According to r²SCAN, Ta on Si's site at the C core of the basal 90° Shockley partial in SiC in P63mc (4H polytype, Burgers vector 1/3⟨1-100⟩, line along ⟨11-20⟩, glide plane (0001), core structure: glide set, with the double-period reconstruction, one defect per 12.3 Å of line) (remark: this method missed its lab check in Si; an electronic state is unsure) has a segregation energy from the bulk (charge state +1) to the dislocation core (charge state -1), Fermi level at mid-gap, sign chosen so that positive means attraction of 1.28 eV, a binding energy to the dislocation in charge state +1 (positive = attractive) of 0.86 eV and a binding energy to the dislocation in charge state 0 (positive = attractive) of 1.52 eV.

According to HSE06 on r²SCAN geometries, interstitial H at the perfect 60° dislocation in Si in Fd-3m (Burgers vector 1/2⟨110⟩, line along ⟨110⟩, glide plane (111), core structure: glide set, with a 5/7 ring and its core atoms paired along the line, one defect per 15.4 Å of line) (remark: the same calculation in r2SCAN missed its lab check) has a defect–dislocation binding energy at EF = EV + 0.23 eV, positive for attraction of 0.61 eV and a defect–dislocation binding energy at EF = EV + 0.73 eV, positive for attraction of 0.89 eV.

According to HSE06 on r²SCAN geometries, As on Ga's site at the Ga core of the Lomer edge dislocation in GaAs in F-43m (Burgers vector 1/2⟨110⟩, line along ⟨110⟩, glide plane (001), core structure: 5/7 ring, one defect per 16.0 Å of line) (remark: the same calculation in r2SCAN missed its lab check in Si; includes the potential of a charged line, which depends on the cell; the crystal between the cell's cores is strongly sheared) has a defect–dislocation binding energy at EF = EV + 0.28 eV, positive for attraction of 2.18 eV and a defect–dislocation binding energy at EF = EV + 0.69 eV, positive for attraction of 1.99 eV.

At the HSE06 on r²SCAN geometries level, Sb on P's site at the In core of the 90° Shockley partial in In1 P1 in F-43m (Burgers vector 1/6⟨112⟩, line along ⟨110⟩, glide plane (111), core structure: glide set, with the double-period reconstruction, one defect per 16.7 Å of line) (remark: the same calculation in r2SCAN missed its lab check in Si; the core shifts or is rebuilt, so it depends on the defects' spacing) shows a binding energy to the dislocation in charge state 0 (positive = attractive) of 0.56 eV.